DFT results

Q: What does HSE06 on r2SCAN geometries give for an O atom (bonded to 1 In, 1 Ga and 2 Zn; 2.65 Å from the defect) at an O vacancy (charge 0; the missing O was bonded to 1 Ga and 2 Zn; nearest metals Ga at 1.5 Å, Zn at 1.7 Å, Zn at 1.9 Å, Ga at 2.7 Å and Ga at 2.7 Å) in amorphous phase of InGaZnO$_{4}$ (270 K/ps quench) (remark: such values missed their lab check; a learned potential made the glass; includes a lasting rearrangement of the glass)?
A: The C_Q(¹⁷O) is -2.34 MHz.